LAK on r²SCAN geometries predicts that an O atom (bonded to 2 Ga and 1 Zn; 2.57 Å from the defect) at an O vacancy holding two H (charge +2; as one H on metal and a hydroxyl; the missing O was bonded to 1 Ga and 2 Zn; nearest metals Ga at 2.1 Å, Zn at 2.2 Å, Zn at 2.5 Å, Zn at 3.3 Å and Ga at 3.9 Å) in a-InGaZnO$_4$ at a low density of 5.53 g/cm³ (remark: such values missed their lab check; a learned potential made the glass) has a ¹⁷O QCC (C_Q) of 5.11 MHz.